Computed values

| formula | space group | system | functional | computed smallest direct gap [eV] |
|---|---|---|---|---|
| TlBiF4 | R-3m | - | HSE06 | 5.060 |
| tetragonal Cu1 Ge1 In1 S4 | I-4 | on the lattice of CuInSiS4 | HSE12s | 2.721 |
| Mg6GeO8 | Fm-3m | at 3 GPa | Hartree-Fock | 15.26 |
| Al2PSb | R3m | at 2 GPa | LDA | 0.499 |
| tetragonal Br1 La1 O2 Pb1 | I4mm | - | HSE06 | 4.173 |
| hexagonal Ag1 Ba2 Cu1 Sb2 | P-6m2 | - | TASK | 0.933 |
| tetragonal lithium orthoniobate (Li3NbO4) | I4/mmm | - | B3PW91 | 2.995 |
| Mg2HgZnS4 | P3m1 | - | HISS | 2.612 |
| trigonal Ge1 Si1 | P3m1 | +4.5% biaxial strain in the (0001) plane, other dimensions held | GFN1-xTB (tight binding) | 0.542 |
| hexagonal Cs1 La2 O4 Rb1 | P-6m2 | - | LDA | 3.058 |
| rhombohedral Cd1 Mg1 S2 | R3m | -0.5% uniaxial strain along [0001] | HSE06 | 2.983 |
| LiTiNO | Pmmn | - | RS-DDH | 2.139 |
| hexagonal Al1 Ga1 In2 O6 | P-6m2 | at 5 GPa | HSE06 | 4.058 |
| tetragonal Al2 N4 Si1 Zn1 | I-42m | on the lattice of ZnAl2GeN4 | BEEF-vdW | 3.357 |
| Ti3Si5C8 | P3m1 | - | HSE06 | 1.388 |
| GeSi2 | P-3m1 | at 1.5 GPa | MS1 | 1.951 |
| monoclinic Au2 Cl2 Cs1 F4 Rb1 | Cm | - | HSE06 | 2.721 |
| cubic Br6 Cs2 Li1 Sb1 | Fm-3m | - | SCAN+rVV10 | 2.993 |
| AsCl2Br | P1 | at 8 GPa | HSE06+D3 | 2.121 |
| BaLuF5 | P4/mmm | - | HSE06 | 8.778 |
| CsPbIrH6 | P3m1 | - | PBEsol | 2.193 |
| orthorhombic Ca1 O3 Zn2 | Immm | - | HLE17 | 2.909 |
| CsVN2 | Fd-3m | - | PBEsol | 0.597 |
| cubic Al2 Hf1 Ru1 | F-43m | - | HSE06 | 0.460 |
| rhombohedral Cl6 Na1 Rb2 Tl1 | R-3 | - | r2SCAN | 2.548 |
| hexagonal B1 Ca3 O3 P1 | P63/mmc | - | HSE06 | 3.303 |
| trigonal Br1 Hg1 Li1 S1 | P3m1 | - | r2SCAN | 0.733 |
| Cs3NaMoWO8 | P3m1 | -1% biaxial strain in the (0001) plane | vdW-DF3-opt1 | 4.603 |
| ScZn3InO6 | R3m | on the lattice of ScZn3GaO6 | DSH | 3.310 |
| trigonal As1 Ga3 P2 | P3m1 | -2.25% biaxial strain in the (0001) plane, other dimensions held | GW (G0W0@PBE) | 2.106 |
| Ba2SeF2 | I4/mmm | - | ωB97X | 8.333 |
| rhombohedral Cd7 Se1 Te6 | R3m | - | HSE06 | 1.280 |